crystal; symmetry; case; method; remark; result
rhombohedral ordered SnS0.8Se0.2; R-3m, no. 166; -; HSE06; -; ΔHf -0.4 eV/atom
tetragonal Zr2AgCd; P4/mmm, no. 123; same cell size and shape as Zr2AgZn; LDA (VWN); doubtful; average DOS within approximately ±0.2 eV of the Fermi level 1.103 states/eV per atom
orthorhombic AuS2I; C2221, no. 20; -; BEEF-vdW; without LO-TO splitting; top zone-centre optical mode 602 cm-1
cubic HfAuCuZn; F-43m, no. 216; -; r2SCAN; -; ΔHf -0.3 eV/atom
trigonal ordered In0.25Al0.75N; P3m1, no. 156; +1% uniaxial strain parallel to [0001]; r2SCANh; -; calculated energy band gap 2.4 eV
tetragonal Mg4IrCu; I422, no. 97; pressurized to 5 GPa; vdW-DF-cx; without LO-TO splitting; top zone-centre optical mode 341 cm-1
cubic ordered Hf0.75Ti0.25RhBi; P-43m, no. 215; -; PBEsol; doubtful; "average ε∞ 20.76; orientationally averaged refractive index in the long-wavelength limit 4.556"
orthorhombic ordered W0.8Mo0.2; Fmmm, no. 69; ε = +2.4% along [010], all other strain components zero; EAM (force field); -; frequency of the lowest Γ-point optical mode (negative values denote imaginary frequencies) 76.12 cm-1
tetragonal Hf2NbGe; P4/mmm, no. 123; -; r2SCAN; -; ΔHf -0.4 eV/atom
cubic CsInCl3; Fm-3m, no. 225; -; SevenNet-0 (machine-learned potential); -; atomic volume 35 Å^3/atom
tetragonal LaRuRh2B; P4/mmm, no. 123; same cell size and shape as ScRuRh2B; HSE06; -; average DOS within approximately ±0.2 eV of the Fermi level 0.429 states/eV per atom
trigonal ordered Zn0.5Hg0.5Se0.5Te0.5; P3m1, no. 156; under biaxial strain of +3% in the (001) plane; r2SCAN; -; "ΔE vs. the undeformed cell 13.24 meV/atom; average in-plane stress (σxx + σyy)/2 (tensile > 0) 2.365 GPa"
tetragonal BeZnSe2; P-4m2, no. 115; -1% uniaxial strain parallel to [001]; PBEsol+D3; -; calculated lowest direct bandgap 2.316 eV
tetragonal CoCu8; I4/mmm, no. 139; -; r2SCAN; -; total magnetic moment per atom 0.2 Bohr magnetons per atom
triclinic ordered HfCl2I1.5Br0.5; P1, no. 1; -; HSE06+D3; -; calculated energy band gap 3.5 eV
Ca3PbO5; P-43m; -; MACE-MPA-0 (machine-learned potential); -; atomic volume 17 Å^3/atom
monoclinic PtS6F2; C2/m, no. 12; -; r2SCAN+rVV10; -; hole eff. mass (directional harmonic avg.) 1.063 m0
tetragonal WRu4Al3; I4/mmm, no. 139; -0.75% uniaxial strain parallel to [100]; r2SCAN; -; frequency of the lowest Γ-point optical mode (negative values denote imaginary frequencies) 140.8 cm-1
monoclinic Sr2CdB2O6; C2/m, no. 12; -; SevenNet-0 (machine-learned potential); -; "polycrystalline shear modulus in the Voigt-Reuss-Hill approximation 35.84 GPa; aggregate Young's modulus Y (VRH) 94.19 GPa; frequency of the highest optical mode at Γ in the computed cell 1219 cm-1; Poisson's ratio from the Hill-averaged bulk and shear moduli 0.314; longitudinal wave velocity of the polycrystalline aggregate 5.261 km/s; polycrystalline transverse sound velocity 2.739 km/s"
Sr2RuAlO6; Fm-3m; +1.5% biaxial strain in the (001) plane, other dimensions held; HSE06; not the ground state; "average nearest-neighbour interatomic distance 2.090 Å; shortest Al–neighbor distance in the first coordination shell 1.902 Å; longest Al bond length in the first coordination shell 1.946 Å"
cubic MgPtSn; F-43m, no. 216; -; MS-PBEl; -; atomic volume 21 Å^3/atom
rhombohedral In2Ga2Al3As7; R3m, no. 160; -; PBEsol; -; bulk elastic modulus 66 GPa
tetragonal GaAl2As2Sb; I-4m2, no. 119; -; PBEsol; doubtful; "average ε∞ 12.29; orientationally averaged refractive index in the long-wavelength limit 3.506"
rhombohedral GeP; R-3m, no. 166; -; MS-B86bl; doubtful: it includes the strain energy of another functional's geometry; energy relative to the P-3m1 phase -30.63 meV/atom